crystal & case & theory & distance between the newly bonded Ni and Si atoms in the first product [Å] & MBO of the newly formed Ni–Si bond in product 1 & charge on Ni in the first product from Hirshfeld population analysis [e] & r_H–N (new bond in product 2) [Å] & Mayer bond order (MBO) of the newly formed H–N bond in the second product \\
\hline
gas-phase silylation Ni(Me-amd)2 + SiH4 → Ni(Me-amd)(SiH3) + HMe-amd & HMe-amd: N,N'-dimethylacetamidine, Me-amd: N,N'-dimethylacetamidinate & ωB97X-D3(BJ) & 2.33 & 0.98 & 0.28 & 1.00 & 0.97 \\